Calculated properties

| formula | symmetry | method | result |
|---|---|---|---|
| orthorhombic HfTeO4 | Pca21 | r²SCAN+D4 | frequency of the lowest-lying optic mode at the zone centre 48 cm⁻¹; wavenumber of the highest vibrational mode at the Brillouin zone center with TO–LO splitting 781 cm⁻¹; cross-plane static permittivity εs 18.89 |
| cubic Mg3Zr12N16 (magnesium zirconium nitride) | Im-3m | DFT-r2SCAN | frequency of the lowest-lying optic mode at the zone centre 102 cm⁻¹; ω_max(Γ) without LO-TO splitting 571 cm⁻¹ |
| tetragonal LiInTe2 (lithium indium telluride) | P-4m2 | r²SCAN+rVV10 | frequency of the lowest-lying optic mode at the zone centre 44 cm⁻¹; wavenumber of the highest vibrational mode at the Brillouin zone center with TO–LO splitting 345 cm⁻¹ |
| CoNb2O6 | P42/mnm | r²SCAN+U | frequency of the lowest-lying optic mode at the zone centre -96 cm⁻¹ |
| monoclinic MoGd2O6 | - | DFT-r2SCAN | frequency of the lowest-lying optic mode at the zone centre 74 cm⁻¹ |
| Pb25Mg7Se8S24 | R3m | r²SCAN+rVV10 | frequency of the lowest-lying optic mode at the zone centre 31 cm⁻¹; wavenumber of the highest vibrational mode at the Brillouin zone center with TO–LO splitting 267 cm⁻¹; average polar-mode frequency ⟨ω⟩ 81 cm⁻¹ |
| orthorhombic Gd5Sc3O12 (gadolinium scandium oxide) | I212121 | DFT-r2SCAN | frequency of the lowest-lying optic mode at the zone centre 90 cm⁻¹ |
| rhombohedral CaMgSn2S4 (calcium magnesium tin sulfide) | R-3m | r²SCAN+rVV10 | frequency of the lowest-lying optic mode at the zone centre 41 cm⁻¹; wavenumber of the highest vibrational mode at the Brillouin zone center with TO–LO splitting 324 cm⁻¹; average polar-mode frequency ⟨ω⟩ 67 cm⁻¹ |
| rhombohedral SmFeO3 (samarium orthoferrite) | R3c | r²SCAN+U | frequency of the lowest-lying optic mode at the zone centre 92 cm⁻¹ |
| tetragonal ordered Ba0.5Ca0.5Al4 | P4/mmm | DFT-r2SCAN | frequency of the lowest-lying optic mode at the zone centre 48 cm⁻¹; ω_max(Γ) without LO-TO splitting 396 cm⁻¹ |
| trigonal In8As2Se9 | P3 | r²SCAN+rVV10 | frequency of the lowest-lying optic mode at the zone centre 8 cm⁻¹; wavenumber of the highest vibrational mode at the Brillouin zone center with TO–LO splitting 260 cm⁻¹; highest principal value of the static permittivity tensor ε(0) 10.7 |
| monoclinic Ti4Cu5Na10GeO20 | C2/m | r²SCAN+U | frequency of the lowest-lying optic mode at the zone centre 110 cm⁻¹ |
| Li2Ca3Ge2Te4Se2 | R-3m | r²SCAN+rVV10 | frequency of the lowest-lying optic mode at the zone centre 32 cm⁻¹; wavenumber of the highest vibrational mode at the Brillouin zone center with TO–LO splitting 350 cm⁻¹; average polar-mode frequency ⟨ω⟩ 62 cm⁻¹ |
| orthorhombic BiAsO3 | Pnn2 | r²SCAN+D4 | frequency of the lowest-lying optic mode at the zone centre -23 cm⁻¹; wavenumber of the highest vibrational mode at the Brillouin zone center with TO–LO splitting 747 cm⁻¹ |
| rhombohedral Gd3NdGe4O14 | R-3m | DFT-r2SCAN | frequency of the lowest-lying optic mode at the zone centre 51 cm⁻¹ |
| monoclinic V2Ti4Bi3K3O18 | P2 | DFT-r2SCAN | frequency of the lowest-lying optic mode at the zone centre 72 cm⁻¹ |
| tetragonal intermetallic Pr8YGa | P4/mmm | DFT-PBEsol | frequency of the lowest-lying optic mode at the zone centre 28 cm⁻¹; ω_max(Γ) without LO-TO splitting 129 cm⁻¹; frequency ω for in-phase motion of yttrium and its periodic copies 90 cm⁻¹ |
| monoclinic FeVO4 (iron vanadate) | C2/m | r²SCAN+U | frequency of the lowest-lying optic mode at the zone centre -31 cm⁻¹ |
| NiTa2O6 | Pbcn | r²SCAN+U | frequency of the lowest-lying optic mode at the zone centre 28 cm⁻¹ |
| monoclinic Cu2NiTiO4 (copper nickel titanium oxide) | C2/m | r²SCAN+U | frequency of the lowest-lying optic mode at the zone centre 77 cm⁻¹ |
| rhombohedral CaCo3Ti4O12 (calcium cobalt titanium oxide) | R3 | r²SCAN+U | frequency of the lowest-lying optic mode at the zone centre 81 cm⁻¹ |
| alpha-MnS | Fm-3m | r²SCAN+rVV10 | frequency of the lowest-lying optic mode at the zone centre 186 cm⁻¹ |
| trigonal Sr10As6O26 | P-3 | DFT-r2SCAN | frequency of the lowest-lying optic mode at the zone centre 26 cm⁻¹; ω_max(Γ) without LO-TO splitting 882 cm⁻¹ |
| orthorhombic GdTiMoO6 (gadolinium titanium molybdenum oxide) | Pna21 | r²SCAN+U | frequency of the lowest-lying optic mode at the zone centre 62 cm⁻¹ |
| FeTi6SbO16 | Pmmm | r²SCAN+U | frequency of the lowest-lying optic mode at the zone centre 54 cm⁻¹ |
| Na3SnCl7 | Cm | r²SCAN+rVV10 | frequency of the lowest-lying optic mode at the zone centre 42 cm⁻¹; wavenumber of the highest vibrational mode at the Brillouin zone center with TO–LO splitting 330 cm⁻¹; average polar-mode frequency ⟨ω⟩ 115 cm⁻¹ |
| claudetite (As2O3) | P21/c | r²SCAN+D4 | frequency of the lowest-lying optic mode at the zone centre 31 cm⁻¹; wavenumber of the highest vibrational mode at the Brillouin zone center with TO–LO splitting 858 cm⁻¹; lowest principal value of static εr 6.13 |
| Gd2Si3O9 | P63/mcm | DFT-r2SCAN | frequency of the lowest-lying optic mode at the zone centre 19 cm⁻¹ |
| monoclinic Ti3Ru2O11 (titanium ruthenium oxide) | C2/c | DFT-r2SCAN | frequency of the lowest-lying optic mode at the zone centre 71 cm⁻¹ |
| orthorhombic Zn3Ru8Te19 (zinc ruthenium telluride) | Pmn21 | r²SCAN+rVV10 | frequency of the lowest-lying optic mode at the zone centre 11 cm⁻¹; wavenumber of the highest vibrational mode at the Brillouin zone center with TO–LO splitting 271 cm⁻¹ |
| YTiRuO6 | P312 | DFT-r2SCAN | frequency of the lowest-lying optic mode at the zone centre 80 cm⁻¹ |
| tetragonal Ta2VO6 (tantalum vanadium oxide) | P42/mnm | r²SCAN+U | frequency of the lowest-lying optic mode at the zone centre 42 cm⁻¹ |